Computed values

cubic Y2O3 (Ia-3, cubic), point defect Si_{Y}, charge 0, spin 1/2, on the Y site with 6 O at a mean 2.28 Å, about C1 symmetry, nucleus: O with 4 Y at 2.21 to 2.30 Å, 4.17 Å from the atom with the most spin by r2SCAN on HSE06 geometries (remark: this charge is never the stable one) → site spin magnetisation (Voronoi-cell integration) 0.057 electrons
reaction TaH2(NH3)Cp2* → TaH(NH3)Cp2* + H* on N-terminated ε-TaN(10-11) by rev-vdW-DF2 (remark: this method missed its lab check; an adsorbate's ring lies on the surface, and has nearly left its metal) → forward activation barrier from the adsorbed reactant 0.56 eV
CoAl (Pm-3m, cubic), randomly distributed Al_Co substitutional defects, 11.8 per 100 lattice sites, or 24% of the Co sites, begun with parallel moments by LDA on PBEsol geometries → Fermi-level DOS per atom 0.59 states/(eV atom)
zinc-blende GeSi (F-43m), Au on Ge's site, ordered model, charge +1 by hybrid DFT (HSE06) (remark: rough, as its electronic state depends on the k-points) → nearest-neighbor Au–Si distance (4 Si atoms) 2.43 angstrom
TiAlN2 (I41/amd, tetragonal), Br bound to the Al vacancy, Br next to 6 N and 3 Ti and 1 Al, one Ti atom moved from its own site to a site of Al, including the vacancy's formation, Br taken from HBr with release of H2, removed Al referred to the pure element by DFT (r2SCAN) (remark: not checked against measurements) → E_sol (no ZPE) 9.37 eV, ZPE-corrected solution energy 9.39 eV
A-La2O3, point defect Mn_{La}, charge 0, spin 2, about C1 symmetry, nucleus: La with 7 O at 2.34 to 2.98 Å, 3.91 Å from the atom with the most spin by PBEsol on HSE06 geometries (remark: hardly checked against measurements for such a metal; the isotropic part lacks core polarization) → ¹³⁹La isotropic hyperfine coupling constant 5.14 MHz, b(¹³⁹La) (A∥ = a_iso + 2b) 0.49 MHz
Zn4SeS3 (P-43m, cubic), point defect Re_{Zn}, an ordered alloy by DD-RSH-CAM → E_ZPL (electron capture, initial charge +2) 2.74 eV, lattice relaxation energy for electron capture by the +2 charge state 0.28 eV, mean phonon energy ħω for electron capture at q = +2 31 meV, Huang–Rhys factor (lower bound) for electron capture in the +2 charge state 9.2, classical barrier for electron capture by multiphonon emission at a center of charge +2 5.30 eV, peak emission energy Eem for electron capture at charge +2 (if radiative) 2.45 eV
ZnInGaO4 (R3m), Sr on Ga's site, ordered model, charge -1, no free-carrier scattering, 1e20 defects/cm³ by HSE06 (partly with r2SCAN force constants) + T-matrix and Boltzmann transport (remark: the same calculation in r2SCAN missed its lab check on dopants that give free carriers; the real, disordered material conducts heat much less well) → average mass-only phonon-defect scattering rate at 0.5 THz 0.00037 ns⁻¹, average mass-only phonon-defect scattering rate at 1 THz 0.0060 ns⁻¹, average mass-only phonon-defect scattering rate at 1.5 THz 0.036 ns⁻¹, average mass-only phonon-defect scattering rate at 2 THz 0.098 ns⁻¹, average mass-only phonon-defect scattering rate at 3 THz 0.17 ns⁻¹, average mass-only phonon-defect scattering rate at 4 THz 2.0 ns⁻¹
Cu (Fm-3m, cubic), randomly distributed F_Cu substitutional defects, 5.8 per 100 lattice sites, atoms at rest, averaged over directions by LDA + Kubo-Greenwood on PBEsol geometries (remark: many defects may have changed form on relaxing) → residual electrical resistivity 27.7 μΩ cm, ratio of residual resistivity ρ0 to defect content 4.8 μΩ cm per % of sites
amorphous In-Ga oxide (In:Ga = 3:1), O atom (bonded to 3 In and 1 Ga; 2.95 Å from the defect) at an O vacancy (charge +2; the missing O was bonded to 2 In and 2 Ga; nearest metals Ga at 2.3 Å, In at 2.3 Å, Ga at 2.4 Å, In at 2.6 Å and Ga at 3.4 Å) by DFT (r2SCAN) (remark: not checked against measurements; a learned potential made the glass; includes a lasting rearrangement of the glass; without the cell's charged background, about 0.2 eV higher per unit of positive charge; with the core hole its sign may differ) → initial-state O 1s core-level shift (CLS) from the mean O binding energy in the defect-free film 0.52 eV, initial-state chemical shift of the O 1s XPS binding energy from the same atom's defect-free value 0.16 eV
Si(100)-(2×1), with one H on each dimer atom, reaction Si-H* + Fe(iPr-amd)2 → Si-Fe(iPr-amd)* + HiPr-amd (ligand exchange on a hydrogen-ended surface; iPr-amd = N,N'-diisopropylacetamidinato), 1.18 nm² cell by r2SCAN+rVV10 → Fe-Si internuclear distance across the new bond in the optimized product structure 2.39 angstrom
In-Ga-Zn oxide (amorphous, 5:1:6 metal atomic ratio), Zn atom (bonded to 4 O; 3.84 Å from the defect) at two interstitial H from a split H2 (charge 0; as one H on metal and a hydroxyl; the metals nearest to either H are Zn at 1.7 Å, Zn at 1.8 Å, In at 2.7 Å, Zn at 2.7 Å and Zn at 2.7 Å) by DFT (r2SCAN) (remark: such values missed their lab check; a learned potential made the glass) → ⁶⁷Zn C_Q 21.5 MHz, electric-field-gradient (EFG) asymmetry η 0.69
conversion of adsorbed Ru(acac)3 into adsorbed Ru(CH3C(O)CHC(CH2)O)(acac)2 plus adsorbed H on Ru(10-15) covered beforehand with 5.9 Al per nm², 1.69 nm² cell, acac: acetylacetonate by optB88-vdW//rev-vdW-DF2 (remark: the same calculation in rev-vdW-DF2 missed its lab check on clean surfaces' barriers; it binds differently on the clean surface) → ΔΔE_TS (covered − clean, each vs. gas phase) 2.36 eV
monoclinic ZrO2 (P21/c), Cl on O's site next to Y on Zr's site, charge 0, on the O site with 3 Zr at 2.05 to 2.16 Å, atom: Y with 6 O at 2.17 to 2.35 Å and 1 Cl at 2.69 Å, part of the defect by HSE06 ΔSCF on r2SCAN geometries (remark: such values missed their lab check, which had only other elements) → Y 3d core-level binding energy shift relative to substitutional Y on the Zr site in charge state -1 0.51 eV
rutile SnO2 (P42/mnm), Hg on Sn's site, charge 0, spin 1, about D2h symmetry, nucleus: Sn with 6 O at 2.05 to 2.07 Å, 3.75 Å from the atom with the most spin, mean of 4 alike by r2SCAN on HSE06 geometries → site spin magnetisation (Voronoi-cell integration) 0.000 electrons
amorphous Nb2O5, reaction Nb-O + HF → Nb-F + H-O of one molecule with one Nb-O bond, at one 3.99 Å bond picked for a low transition state, with the attacked Nb bonded to 6 O, and the leaving O to 2 Nb at angles of 55° and 167° to the bond, in the product by r2SCAN+rVV10 (remark: a learned potential made the glass; other bonds change too; the molecule falls apart with no barrier; the attacked bond doesn't fully break) → net atomic charge on the attacked Nb (Bader) 2.92 e, Bader effective charge of the departing O atom -1.24 e, Bader charge on the F atom of the molecule -0.67 e, Bader charge on the transferred H atom 0.68 e
In-Ga-Zn oxide (amorphous, 1:1:2 metal atomic ratio), O atom (bonded to 2 Ga and 1 Zn; 2.76 Å from the defect) at an O vacancy holding one H (charge -1; as H on metal; the missing O was bonded to 1 Ga and 2 Zn; nearest metals Zn at 1.6 Å, Ga at 1.7 Å, Zn at 2.1 Å, Zn at 3.2 Å and Ga at 3.3 Å) by DFT (r2SCAN) (remark: not checked against measurements; a learned potential made the glass; it may ionize in a larger cell; metals trap two of the electrons, and in HSE06 such forms are almost never as stable as charge +1; without the cell's charged background, about 0.2 eV higher per unit of positive charge; with the core hole its sign may differ) → initial-state O 1s core-level shift (CLS) from the mean O binding energy in the defect-free film 0.14 eV, initial-state chemical shift of the O 1s XPS binding energy from the same atom's defect-free value -0.19 eV
Pt2Al3 (P-3m1, trigonal), O at a vacancy of Pt near Pt on Al's site, replacing one 2d Al atom by RPBE + defect scattering theory (remark: not checked against measurements) → orientationally averaged specific residual resistivity (dilute limit) 37.4 μΩ cm per at.%
alpha-Al2O3 (R-3c, rhombohedral), La_{Al}–Hf_{Al} pair, charge +2, spin 1/2, about C1 symmetry, nucleus: Hf with 6 O at 1.99 to 2.08 Å, part of the defect, 5.39 Å from the atom with the most spin by r2SCAN on HSE06 geometries → site spin magnetisation (Voronoi-cell integration) 0.000 electrons
gas-phase silyl group transfer between SiF4 and Si2Cl6 producing SiCl3SiF3 and SiCl3F by ωB97M-V//ωB97X-D3(BJ) → transmission coefficient κ (Eckart tunneling, highest TS, 100 °C) 1, transmission coefficient κ (Eckart tunneling, highest TS, 200 °C) 1, transmission coefficient κ (Eckart tunneling, highest TS, 300 °C) 1, transmission coefficient κ (Eckart tunneling, highest TS, 400 °C) 1
reaction SiH2Cl2* → SiH2Cl* + Cl* on Si-terminated Mo3Si(110) precovered with 3.0 CO per nm², 1.35 nm² cell by rev-vdW-DF2 (remark: this method missed its lab check on clean surfaces' barriers) → reverse barrier height, Eb,rev, from products at infinite separation on the surface 0.36 eV, ETS − E(gas-phase reactant) -1.14 eV, ΔΔE_TS (covered − clean, each vs. gas phase) 0.11 eV
the aqueous oxidation of the Si-H bond of SiH(SiH3)2-H (a cluster model of silicon) by H2O2 with HF, 3 further explicit waters, etchant at 1 mol/L, its parts already together, one-step oxidation by LC-ωPBE-D3(BJ)/SMD//B3LYP-D4 (remark: this method missed its lab check) → ΔG‡ vs separated reactants (Si–O and H–O formation, Si–H and O–O cleavage, transfer of 4 H, 25 °C) 164.9 kJ mol⁻¹
gaseous ZrCl3(NiPr2), name: trichloro(diisopropylamido)zirconium by G0W0@ωB97X-D3(BJ)//ωB97X-D3(BJ) (remark: not checked against measurements) → binding energy of the occupied level numbered 1 from the HOMO, degenerate sets counted once 9.2 eV, binding energy of the occupied level numbered 2 from the HOMO, degenerate sets counted once 11.2 eV, binding energy of the occupied level numbered 3 from the HOMO, degenerate sets counted once 11.4 eV, binding energy of the occupied level numbered 4 from the HOMO, degenerate sets counted once 11.6 eV, binding energy of the occupied level numbered 5 from the HOMO, degenerate sets counted once 11.8 eV, binding energy of the occupied level numbered 6 from the HOMO, degenerate sets counted once 12.2 eV
Mg_3/m-HfO2(-111) (clean surface), lowest flat-lying form by r2SCAN+rVV10 → shortest Mg-Mg internuclear distance in the cluster 2.82 angstrom, shortest interatomic distance to O in the surface 1.95 angstrom, sum of the Bader charges of the cluster atoms 1.89 e, sum of the Hirshfeld spin moments of the cluster atoms 0.0 μB, metal–support adhesion energy of the whole cluster, with the free cluster held in its adsorbed shape (positive if bound) 3.62 eV
a Ga dangling bond (backed by three As) near the interface of HfO2 on GaAs(110), 1.0 Å into the GaAs from interface 2, the lower (110) face of GaAs against HfO2, total charge 0, reaction: Ga• + HCl → Ga-Cl + H by LC-ωPBE (remark: one path at one site in one model; the released atom ends up bonded, not free; an end point may not be fully relaxed; not checked against measurements) → energy of the initial state with respect to the neutral dangling bond plus free HCl 1.22 eV, TS energy referenced to the separated reactants, neutral dangling bond and gas-phase HCl 1.88 eV, EFS − E(DB⁰) − E(HCl, gas) 0.00 eV
amorphous ternary oxide containing indium and zinc in a mole ratio of 1 to 5, Zn atom (bonded to 4 O; 2.35 Å from the defect) at interstitial H (charge +1; as a hydroxyl; nearest metals Zn at 2.4 Å, Zn at 2.4 Å, Zn at 2.5 Å, In at 2.7 Å and Zn at 2.7 Å) by DFT (r2SCAN) (remark: such values missed their lab check; a learned potential made the glass) → ⁶⁷Zn C_Q 12.7 MHz, electric-field-gradient (EFG) asymmetry η 0.85
IrSi (Pnma, orthorhombic), diffusion of interstitial Br, at rest Br takes a site of Si and pushes that atom out, in the fastest direction, along [010], under 1 bar of Br2, as if the solution stayed dilute and no compound formed by r2SCAN+rVV10 + harmonic transition-state theory on rescaled r2SCAN geometries and vibrations (remark: not checked against measurements; the lowest interstitial has a host atom off its site, which may take a high barrier to reach; the small cell strains the interstitial, raising its energy; the small cell strains the saddle, raising its energy) → base-10 logarithm of the permeability in atoms per meter per second at 100 °C -81.4, base-10 logarithm of the permeability in atoms per meter per second at 400 °C -37.4, base-10 logarithm of the permeability in atoms per meter per second at 800 °C -16.9
α-cristobalite SiO2(101) at a hydroxyl coverage of 4.9 nm⁻² (one OH per silanol Si), reaction O-AlMeCl* + NH3 → O-AlMe(NH2)* + HCl (co-reactant's ligand exchange; following O-H* + AlMe2Cl → O-AlMeCl* + CH4; the grafted Al is bonded to one O and one OH of the surface), 1.63 nm² cell by r2SCAN+rVV10 (remark: not checked against measurements) → energy of reaction ΔEr at the most favourable site studied (reactants and products both separated) 0.81 eV
pristine AlN(10-10), N atom (in C6H16NSi; bonded to 2 C and Si, and to Al of the surface) of reacted SiH3(NiPr2) (split into C6H16NSi (on Al and N) and H (on Al)), coverage 1.08 per nm² by HSE06 ΔSCF on r2SCAN+rVV10 geometries (remark: not checked against measurements; other products may be lower) → ΔBE(N 1s) vs. N bonded to 2 C and Si in SiH3(NiPr2)(g) 1.00 eV
bare (111) surface of cubic bixbyite In2O3, etch step SOCl2(g) → Cl (on 2 In) + SOCl (on 1 In and 1 O), with the surface's In-O parted (SOCl2 breaking its S-Cl bond), 1.78 nm² cell by r2SCAN+rVV10 (remark: so low a frequency is only rough) → lower-bound value of the transition structure's imaginary frequency 97 1/cm
the reaction H2O2* → 2 OH* on Mo(110) precovered with 2.7 CH2CHCH2 per nm², 1.12 nm² cell by r2SCAN+rVV10//rev-vdW-DF2 (remark: the same calculation in rev-vdW-DF2 missed its lab check on clean surfaces' barriers; no saddle, as the path falls straight to the products; a reactant or product has no intact minimum) → peak energy of the proposed pathway relative to the adsorbed products at infinite separation 5.59 eV, barrier along the proposed path, relative to the gas-phase reactant -0.76 eV
Nb_3/Gr, lowest form found, unreacted with the surface by rev-vdW-DF2 (remark: the same calculation in r2SCAN+rVV10 missed its lab check; the program warned about an electronic state) → binding energy per atom relative to free atoms (positive = bound) 4.21 eV